Computed values

When trigonal B2Al4P5As (P3m1, #156) ((0001)-plane biaxial strain: -0.75%) is calculated with HSE06 (remark: without LO-TO splitting), the highest phonon wavenumber at q = 0 (without LO–TO splitting) is 730 cm⁻¹.
When orthorhombic CoZnTi4N2 (Amm2, #38) ((010)-plane biaxial strain: +1.2%) is calculated with r2SCAN (remark: without LO-TO splitting), the highest phonon wavenumber at q = 0 (without LO–TO splitting) is 611 cm⁻¹.
When trigonal In6PAs4Sb (P3m1, #156) is calculated with PBEsol (remark: without LO-TO splitting), the highest phonon wavenumber at q = 0 (without LO–TO splitting) is 299 cm⁻¹.
We ran MACE-MPA-0+D3(BJ) (machine-learned potential) on Sr2As2O2S3 (C2/m) (remark: without LO-TO splitting) and found that its highest phonon wavenumber at q = 0 (without LO–TO splitting) is 703 cm⁻¹.
When rhombohedral AgMgCl3 (R-3, #148) ((0001)-plane biaxial strain: +1.5%) is calculated with r2SCAN (remark: without LO-TO splitting), the highest phonon wavenumber at q = 0 (without LO–TO splitting) is 281 cm⁻¹.
We ran rVV10 on trigonal TiSTe (P-3m1, #164) (remark: without LO-TO splitting) and found that its highest phonon wavenumber at q = 0 (without LO–TO splitting) is 332 cm⁻¹.
We ran optB88-vdW on tetragonal SnIn (P4/mmm, #123) (remark: without LO-TO splitting) and found that its highest phonon wavenumber at q = 0 (without LO–TO splitting) is 85 cm⁻¹.
When tetragonal Pb2Tl2KCs (P4mm, #99) is calculated with HSE06 (remark: without LO-TO splitting), the highest phonon wavenumber at q = 0 (without LO–TO splitting) is 99 cm⁻¹.
When orthorhombic AuMgRbSe2 (Cmme, #67) (at the lattice parameters of RbMgAuTe2) is calculated with PBEsol (remark: without LO-TO splitting), the highest phonon wavenumber at q = 0 (without LO–TO splitting) is 305 cm⁻¹.
We ran GFN1-xTB (tight binding) on orthorhombic ordered AlP0.8Sb0.2 (Imm2, #44) (remark: without LO-TO splitting) and found that its highest phonon wavenumber at q = 0 (without LO–TO splitting) is 431 cm⁻¹.
We ran rVV10 on rhombohedral InScSb2S6 (R3m, #160) ((0001)-plane biaxial strain: +3%, cell clamped out of plane) (remark: without LO-TO splitting) and found that its highest phonon wavenumber at q = 0 (without LO–TO splitting) is 285 cm⁻¹.
We ran BLYP on cubic CsCdCl3 (Pm-3m) (+3% biaxial strain in the (001) plane) (remark: without LO-TO splitting) and found that its highest phonon wavenumber at q = 0 (without LO–TO splitting) is 211 cm⁻¹.